First-principles data

Crystal & System & Method & Remark & ¹⁷O NMR quadrupolar coupling parameter C_Q [MHz] \\
\hline
reduced-density amorphous InGaZnO$_{4}$ (ρ = 5.53 g cm⁻³) & O atom (bonded to 3 In and 1 Zn at 1.99 to 2.43 Å), sample 6, generated by quenching, no defect introduced & HSE06 on r2SCAN geometries & such values missed their lab check; a learned potential made the glass & 2.16 \\